[transition-state theory on RPBE//r²SCAN+rVV10] silicon (001)-2x1 passivated with chlorine except at the sites involved, reaction Ge2H6(g) → Ge2H5* + H* (dissociative adsorption) at the two atoms of one dimer (bare Si and bare Si), 2.36 nm² cell (remark: r2SCAN+rVV10 missed its lab check on barriers): base-10 logarithm of the forward reaction rate (s⁻¹ per vacant site) for the gaseous reactant at 1 Torr and 400 °C = -0.4, base-10 logarithm of the forward reaction rate (s⁻¹ per vacant site) for the gaseous reactant at 1 Torr and 600 °C = 0.2, base-10 logarithm of the forward reaction rate (s⁻¹ per vacant site) for the gaseous reactant at 1 Torr and 800 °C = 0.5, base-10 logarithm of the forward reaction rate (s⁻¹ per vacant site) for the gaseous reactant at 1 Torr and 1000 °C = 0.8
[transition-state theory on rev-vdW-DF2//r²SCAN+rVV10] SiO2 (amorphous, F coverage 4.1 nm⁻²), etch step (*O)SiF3 + FNO(g) → *ONO + SiF4(g) (FNO breaking the last Si-O back bond; once the site has reacted with 1 HF), at the Si that starts bonded to F at 1.56, F at 1.57, F at 1.57 and O at 1.61 Å, whose 1.61 Å bond breaks, 1.45 nm² cell (remark: r2SCAN+rVV10 missed its lab check on barriers; a lower path may exist; one patch of a glass that a learned potential made; one site of one small amorphous model; the surface is metastable, as it has a lower form): base-10 logarithm of the reaction rate in s⁻¹ per unoccupied site, starting from the gaseous reactant at 1 Torr and 25 °C = -5.4, base-10 logarithm of the reaction rate in s⁻¹ per unoccupied site, starting from the gaseous reactant at 1 Torr and 250 °C = -2.9, base-10 logarithm of the reaction rate in s⁻¹ per unoccupied site, starting from the gaseous reactant at 1 Torr and 600 °C = -1.3, log base 10 of the per-second reaction rate constant of the adsorbed species at 25 °C = 2.7, log base 10 of the per-second reaction rate constant of the adsorbed species at 250 °C = 5.9
[transition-state theory on HSE06-D3(BJ)//r²SCAN+rVV10] Si(001)-(2×1) with SB steps having rebonded edges and H passivation away from the reaction site, reaction Ge2H6(g) → GeH3* + GeH3* (dissociative adsorption; GeH3 goes to the Ge atom and GeH3 to the Si atom) at two neighbouring rebonded atoms at a step's foot (bare Si and bare Ge), 4.73 nm² cell (remark: r2SCAN+rVV10 missed its lab check on barriers): log₁₀ of the rate of crossing the barrier from the gas, per free site, in s⁻¹, at p = 1 Torr and T = 400 °C = 3.2, log₁₀ of the rate of crossing the barrier from the gas, per free site, in s⁻¹, at p = 1 Torr and T = 600 °C = 2.8, log₁₀ of the rate of crossing the barrier from the gas, per free site, in s⁻¹, at p = 1 Torr and T = 800 °C = 2.7, log₁₀ of the rate of crossing the barrier from the gas, per free site, in s⁻¹, at p = 1 Torr and T = 1000 °C = 2.6, log10[k(400 °C)/s⁻¹], starting from the adsorbed state = 8.4, log10[k(600 °C)/s⁻¹], starting from the adsorbed state = 9.3
[transition-state theory on ωB97M-V//r²SCAN+rVV10] β-Si3N4(0001) with 6.0 NH2 and 6.0 NH per nm², reaction N-HfCl2(NH2)* + NH3 → N-HfCl(NH2)2* + HCl (co-reactant's ligand exchange; following N-H* + HfCl4 → N-HfCl3* + HCl and then N-HfCl3* + NH3 → N-HfCl2(NH2)* + HCl; the grafted Hf is bonded to one N and three NH2 of the surface), 1.50 nm² cell (remark: r2SCAN+rVV10 missed its lab check on barriers; the products lie above the transition state): log₁₀ of the rate of crossing the barrier from the gas, per free site, in s⁻¹, at p = 1 Torr and T = 100 °C = -6.4, log₁₀ of the rate of crossing the barrier from the gas, per free site, in s⁻¹, at p = 1 Torr and T = 200 °C = -4.6, log₁₀ of the rate of crossing the barrier from the gas, per free site, in s⁻¹, at p = 1 Torr and T = 300 °C = -3.4, log₁₀ of the rate of crossing the barrier from the gas, per free site, in s⁻¹, at p = 1 Torr and T = 400 °C = -2.5, log10 k (s⁻¹) for barrier crossing starting from an intermediate, 100 °C = -2.7, log10 k (s⁻¹) for barrier crossing starting from an intermediate, 200 °C = 0.6
[transition-state theory on r²SCAN+rVV10] AlN(10-10) passivated with one NH2 group per top-layer Al and one H atom per top-layer N, reaction N-AlMeCl* + H → N-AlCl(CH2)* + H2 (hydrogen abstraction by a radical; following N-H* + AlMe2Cl → N-AlMeCl* + CH4; the grafted Al is bonded to one N and one NH2 of the surface), 0.93 nm² cell (remark: not checked against measurements): base-10 logarithm of the forward reaction rate (s⁻¹ per vacant site) for the gaseous reactant at 1 Torr and 100 °C = 5.2, base-10 logarithm of the forward reaction rate (s⁻¹ per vacant site) for the gaseous reactant at 1 Torr and 200 °C = 5.2, base-10 logarithm of the forward reaction rate (s⁻¹ per vacant site) for the gaseous reactant at 1 Torr and 300 °C = 5.2, base-10 logarithm of the forward reaction rate (s⁻¹ per vacant site) for the gaseous reactant at 1 Torr and 400 °C = 5.2, base-10 log of the elementary-step rate constant, in s⁻¹, from the adsorbed initial state at 100 °C = 11.0
[transition-state theory on RPBE//r²SCAN+rVV10] H-terminated Ge(111), reaction Si2H6(g) + H* → Si2H5* + H2(g) (exchange with a surface group; the molecule's Si atom gives one of its own H atoms to the leaving group, and takes the surface's) at a surface Ge atom, 1.25 nm² cell (remark: not checked against measurements): log₁₀ of the rate of crossing the barrier from the gas, per free site, in s⁻¹, at p = 1 Torr and T = 300 °C = -15.5, log₁₀ of the rate of crossing the barrier from the gas, per free site, in s⁻¹, at p = 1 Torr and T = 400 °C = -12.5, log₁₀ of the rate of crossing the barrier from the gas, per free site, in s⁻¹, at p = 1 Torr and T = 500 °C = -10.3